First-principles data

hcp aluminium (space group No. 194), uniaxial ε_[0001] = +1.6%, ε⊥ = 0; HISS; mean Fermi velocity 16.95 10⁵ m/s; uniaxial stress, positive in tension 2.776 GPa
trigonal Pb5SnS4Se2 (space group No. 164), -1.2% equibiaxial strain in (11-20); SevenNet-l3i5 (machine-learned potential); energy relative to the unstrained cell 2.129 meV/atom; mean in-plane stress, positive in tension -1.041 GPa
tetragonal NaLiCdTiO4 (space group No. 82), +3% equibiaxial strain in (001); r2SCAN meta-GGA; lattice constant a 5.159 Å; lattice constant c 7.985 Å; density 3.973 g/cm³; mean distance to the nearest neighbour 1.960 Å; shortest distance from Li to its first shell of neighbours 2.008 Å; longest distance from Li to its first shell of neighbours 2.008 Å
rhombohedral BaRh2Sn (space group No. 166), under uniaxial strain of +1.5% in the [0001] direction; GGA-PBEsol; density of states within about 0.2 eV of the Fermi level 0.711 states/eV per atom; mean Fermi velocity 4.303 10⁵ m/s; energy relative to the unstrained cell 1.345 meV/atom; uniaxial stress, positive in tension 1.189 GPa
monoclinic Li2PbGeSeS3 (space group No. 8); GGA-PBEsol; formation energy -0.8 eV/atom
φ-AgIn2 (space group No. 140), -4.5% equibiaxial strain in (110); HISS; calculated band gap 0.0 eV [measured: unstrained AgIn2 (C16, I4/mcm): band gap 0 eV (a metal, no gap)]
monoclinic Ti4S5O (space group No. 5); AM05+U (remark: doubtful: it includes the strain energy of another functional's geometry); energy of mixing from Ti2O3 and Ti2S3 in the Immm structure 85.15 meV/atom
orthorhombic W3Mo (space group No. 63); MACE-MPA-0 (machine-learned potential); formation energy 0.0 eV/atom
rhombohedral TaNb2Au6 (space group No. 166), pressure: 2 GPa; OFR2; volume 17 Å³/atom
orthorhombic Ag2GeSiTe4 (space group No. 42); GGA-PBEsol; lowest optical phonon at the zone centre (negative if imaginary) 31.28 cm⁻¹
rhombohedral LiRhSe2 (space group No. 160); r2SCAN meta-GGA; electron effective mass 0.50 m_e
monoclinic Nb3Si5As (space group No. 5), lattice parameters set to Nb3Ge5As values; r2SCAN meta-GGA; lowest optical phonon at the zone centre (negative if imaginary) 130.9 cm⁻¹
LuMoO4Br (space group P-1), +0.8% uniaxial strain along [001]; GGA-PBEsol; volume 17 Å³/atom
tetragonal HfTiTe4 (space group No. 119); MACE-MPA-0 (machine-learned potential); volume 29 Å³/atom
Cd2Zn3S2Se3 (space group R3m); DFT-LDA; electron effective mass 0.09 m_e
Y2Ag3Pt3P2 (space group Fmm2); WC; volume 18 Å³/atom
tetragonal CdIn2SnAs4 (space group No. 121); rev-vdW-DF2; bulk modulus 48 GPa
BaSr (space group P-3m1); HSE06 hybrid DFT; formation energy 0.0 eV/atom
SrCa2Si (space group P4/mmm); OFR2 (remark: doubtful); density of states within about 0.2 eV of the Fermi level 0.804 states/eV per atom
orthorhombic Al2B3As3Sb2 (space group No. 44); MACE-MPA-0 (machine-learned potential) (remark: doubtful: it relaxed to a cell whose proportions differ from the given one's by over 8%); bulk modulus 86 GPa
chalcopyrite CuTlTe2, -0.5% equibiaxial strain in (001); r2SCAN+SOC; calculated band gap 0.0 eV [measured: unstrained CuTlTe2 (phase not stated): band gap 0.9 eV]
trigonal HfZr2S3Se3 (space group No. 156); HSEsol; calculated band gap 1.2 eV
Ba2ScHfO6 (space group Fm-3m); DFT-LDA (remark: without LO-TO splitting); highest zone-center phonon 774 cm-1
trigonal TiMoS2Te2 (space group No. 156); HSE06+D3(BJ); calculated smallest direct gap 0.943 eV